Calculated properties

Ag3ThBr8 (R-3m) | r²SCAN+rVV10 | calculated insulating-spin bandgap 3.33 eV
MnNbO<sub>4</sub> (I-4m2, tetragonal) | r²SCAN+U | calculated insulating-spin bandgap 2.43 eV
RbNi<sub>2</sub>F<sub>6</sub> (Fd-3m, cubic) | r²SCAN+U | calculated insulating-spin bandgap 4.43 eV
VCoSb (F-43m, cubic) | DFT (r2SCAN) | calculated insulating-spin bandgap 0.67 eV
Fe2 Se4 Tl2 U1 (#12) | DFT (r2SCAN) | calculated insulating-spin bandgap 1.41 eV
CrCoRuSi (F-43m, cubic) | DFT (r2SCAN) | calculated insulating-spin bandgap 1.25 eV
MnFeCrSe<sub>4</sub> (P4<sub>1</sub>22, tetragonal) | DFT (r2SCAN) | calculated insulating-spin bandgap 1.80 eV
KPb<sub>2</sub>OsO<sub>6</sub> (P2<sub>1</sub>/c, monoclinic) | DFT (r2SCAN) | calculated insulating-spin bandgap 0.82 eV
Pa<sub>2</sub>Se<sub>4</sub>Cl (Ima2, orthorhombic) | r²SCAN+rVV10 | calculated insulating-spin bandgap 1.26 eV
KPuTeCl<sub>2</sub> (Cmcm, orthorhombic) | r²SCAN+rVV10 | calculated insulating-spin bandgap 2.27 eV
Ca<sub>2</sub>FeO<sub>4</sub> (Pbam, orthorhombic) | r²SCAN+U | calculated insulating-spin bandgap 2.29 eV
Ca<sub>3</sub>NbO<sub>6</sub> (R-3, rhombohedral) | DFT (r2SCAN) | calculated insulating-spin bandgap 4.78 eV